PBEsol0+SOC run on Rb2LiAgThO4 (Cm) finished: calculated smallest direct gap = 4.833 eV
HSE06+D3 run on HfSeH2 (R-3m), -3% biaxial strain in the (0001) plane, other dimensions held finished: calculated smallest direct gap = 1.540 eV, energy relative to the unstrained cell = 20.74 meV/atom, mean in-plane stress, positive in tension = -9.236 GPa
r2SCAN+D3(BJ)-ATM run on InSbF6 (C2/m), +0.75% shear strain between [100] and [010] (remark: doubtful: the cell may not be fully relaxed) finished: calculated smallest direct gap = 3.976 eV
evGW0@PBEsol run on tantalum nitride (TaN) (I41md), +2.4% biaxial strain in the (001) plane finished: calculated smallest direct gap = 1.032 eV
DD-PBE0 run on CsGaTe2 (C2) finished: calculated smallest direct gap = 3.113 eV
DD-RSH-CAM run on Cd3ZnS3Se (R3m) finished: calculated smallest direct gap = 2.619 eV
MN15 run on BaLa2Se4 (Fd-3m) finished: calculated smallest direct gap = 4.403 eV
N12-SX run on CaCd2O3 (P-3m1) finished: calculated smallest direct gap = 2.292 eV
PBE0 run on Ta2S5 (C2/c) finished: calculated smallest direct gap = 1.717 eV
LDA run on Rb2AuCl (Fm-3m) finished: calculated smallest direct gap = 3.391 eV
HSE06 run on Ra2Be4AsP3 (Amm2) finished: calculated smallest direct gap = 1.124 eV
M05-2X run on Ca4AsBiO (I4mm), on the lattice of Ca4AsSbO finished: calculated smallest direct gap = 4.628 eV
r²SCAN run on Sr2LuBiO6 (C2/m) finished: calculated smallest direct gap = 2.682 eV
rVV10 run on tin monoxide (SnO) (Pmn21), +2% biaxial strain in the (001) plane finished: calculated smallest direct gap = 2.250 eV; vs observed: unstrained SnO (P4/nmm): smallest direct gap 2.27 eV
rev-vdW-DF2 run on HfSSe (P3m1), -1.5% biaxial strain in the (0001) plane finished: calculated smallest direct gap = 1.484 eV
HSEsol run on LiYOS (P4/nmm) finished: calculated smallest direct gap = 3.962 eV
r²SCAN run on K2GeH6 (P-3m1) finished: calculated smallest direct gap = 1.381 eV
HISS+SOC run on Ga5N2PAs2 (Cm) finished: calculated smallest direct gap = 1.316 eV, hole mass (harmonic mean over directions) = 0.236 m_e
HISS run on WSCl4 (P-1), at 2 GPa finished: calculated smallest direct gap = 3.038 eV
CAM-B3LYP run on hexagonal diamond silicon, +0.75% biaxial strain in the (0001) plane finished: calculated smallest direct gap = 4.351 eV, energy relative to the unstrained cell = 1.574 meV/atom, mean in-plane stress, positive in tension = 1.863 GPa; vs observed: unstrained Si (phase not stated): smallest direct gap 3.4 eV (4 K)
TASK run on CaZn2P2 (P-3m1), -3% biaxial strain in the (0001) plane finished: calculated smallest direct gap = 2.264 eV
r²SCAN run on Pb3Sn2S4Se (R3m), +1.6% biaxial strain in the (0001) plane (remark: doubtful: the gap is so narrow that the bands may be crossed or inverted) finished: calculated smallest direct gap = 0.254 eV
DD-RSH-CAM run on CdSiN2 (I-42d), -2.4% biaxial strain in the (001) plane finished: calculated smallest direct gap = 4.288 eV
HSE06 run on CsAg2RhF6 (R-3) finished: calculated smallest direct gap = 4.073 eV